Calculated properties

Calculations on a regular O atom (as a self-trapping site) near the interface of amorphous HfO2 on amorphous In3GaZn2O8 (6.2 Å into the amorphous HfO2 from interface 2, at a site bonded to 2 Hf) with HSE (remark: one site in one model; a metastable level; the glass itself may hold the carrier; this method missed its lab check) yield an ε(+1/0) − E_VBM, a-In3GaZn2O8 of 0.80 eV, an energy from the +1/0 transition level up to the amorphous In3GaZn2O8 CBM of 1.47 eV, an ε(+1/0) − E_VBM, a-HfO2 of 0.70 eV and an energy from the +1/0 transition level up to the amorphous HfO2 CBM of 4.85 eV. Calculations on W_In near the a-Al2O3/a-In3GaZn2O8 interface (2.5 Å into the amorphous In3GaZn2O8 from interface 1) with HSE (remark: one site in one model; one charge is only metastable; the glass itself may hold the carrier; this method missed its lab check) yield an ε(+3/+2) − E_VBM, a-In3GaZn2O8 of 2.48 eV.